Computed values

Compound & Symmetry & Functional & ΔE$_{f}$ [eV atom⁻¹] \\
\hline
Th$_{2}$MnN$_{4}$ & I4/mmm, tetragonal & r²SCAN & -1.50 \\
FeLiGeO$_{4}$ & C222$_{1}$, orthorhombic & r2SCAN+U & -1.90 \\
Bi$_{2}$AgTe$_{4}$ & R-3m, rhombohedral & r²SCAN & -0.19 \\
HfCu$_{3}$O$_{5}$ & P2$_{1}$, monoclinic & r²SCAN & -1.74 \\